Simulation summary

Calculations on the Co<sub>Ti</sub> defect in tetragonal STO in I4/mcm, no. 140 (charge +1, spin 1, about C1 symmetry, nucleus: Sr with 12 O at 2.66 to 2.87 Å, 3.33 Å from the atom with the most spin, mean of 3 alike) with PBEsol on HSE06 geometries (remark: a lower, rearranged state exists; some of the distortion may be the host's own; the isotropic part lacks core polarization) yield an isotropic ⁸⁷Sr hyperfine coupling constant of -0.99 MHz and a dipolar hyperfine coupling constant T of ⁸⁷Sr (A∥ = a<sub>iso</sub> + 2T) of -0.31 MHz.
With hybrid DFT (HSE06), we obtain for the (Sr<sub>Hf</sub>–V<sub>O</sub>) defect complex in ferroelectric orthorhombic hafnia (charge +1, spin 1/2, on the O site with 3 Hf at a mean 2.10 Å, about C1 symmetry, nucleus: Sr with 7 O at 2.30 to 2.72 Å, part of the defect, 2.67 Å from the atom with the most spin) (remark: this charge is never the stable one; the electron may be partly the host's own; the isotropic part lacks core polarization) an isotropic ⁸⁷Sr hyperfine coupling constant of -1.64 MHz and a dipolar hyperfine coupling constant T of ⁸⁷Sr (A∥ = a<sub>iso</sub> + 2T) of -1.63 MHz.
Calculations on the Sr<sub>Al</sub> defect in wurtzite aluminum nitride (charge +2, spin 3/2, about Cs symmetry, nucleus: Sr with 5 N at 2.26 to 2.93 Å, part of the defect, 2.3 Å from the atom with the most spin) with DD-PBE0 on HSE06 geometries (remark: the ground state is unsure; rough, as it's sensitive to the k-mesh; the isotropic part lacks core polarization) yield an isotropic ⁸⁷Sr hyperfine coupling constant of -36.6 MHz and a dipolar hyperfine coupling constant T of ⁸⁷Sr (A∥ = a<sub>iso</sub> + 2T) of 2.96 MHz.
Calculations on Sr on La's site next to interstitial H in hexagonal La2O3 in P-3m1 (charge -1, spin 1/2, about Cs symmetry, nucleus: Sr with 7 O at 2.44 to 2.87 Å and 1 H at 2.71 Å, part of the defect, 2.71 Å from the atom with the most spin) with DD-PBE0 on HSE06 geometries (remark: this charge is never the stable one; the isotropic part lacks core polarization) yield an isotropic ⁸⁷Sr hyperfine coupling constant of 3.40 MHz and a dipolar hyperfine coupling constant T of ⁸⁷Sr (A∥ = a<sub>iso</sub> + 2T) of -0.09 MHz.